* tin lead sulfide (SnPbS4) (P2_1/c): PET-OMat-S (machine-learned potential) (remark: doubtful: the cell and its end members may not have kept one structure) energy of mixing from PbS2 and SnS2 in the Pa-3 structure 0.416 meV/atom
* tin lead sulfide (Sn3PbS8) (R-3): r²SCAN+rVV10 (remark: doubtful: the cell and its end members may not have kept one structure) energy of mixing from PbS2 and SnS2 in the Pa-3 structure -1.172 meV/atom